Calculated properties

Within DFT-r2SCAN, a Zn atom (bonded to 4 O; 3.51 Å from the defect) at an O vacancy holding one H (charge -1; as H on metal; the missing O was bonded to 1 In and 2 Ga; nearest metals Ga at 1.9 Å, Ga at 2.0 Å, In at 2.3 Å, In at 3.0 Å and Zn at 3.5 Å) in amorphous In-Ga-Zn oxide (In:Ga:Zn = 2:1:1) (remark: such values missed their lab check; a learned potential made the glass; it may ionize in a larger cell; metals trap two of the electrons, and in HSE06 such forms are almost never as stable as charge +1; the sign means little, as η is near 1) is found to have a C_Q(⁶⁷Zn) of 22.4 MHz and a quadrupolar asymmetry of 1.

Within LAK on r²SCAN geometries, a Zn atom (bonded to 4 O; 3.60 Å from the defect) at interstitial H (charge -1; as a hydroxyl; nearest metals Zn at 2.3 Å, Zn at 2.5 Å, Ga at 2.6 Å, Ga at 2.6 Å and Zn at 2.7 Å) in amorphous In-Ga-Zn oxide (In:Ga:Zn = 1:3:6) (remark: such values missed their lab check; a learned potential made the glass; it may ionize in a larger cell; metals trap two of the electrons, and in HSE06 such forms are almost never as stable as charge +1) is found to have a C_Q(⁶⁷Zn) of -25.7 MHz.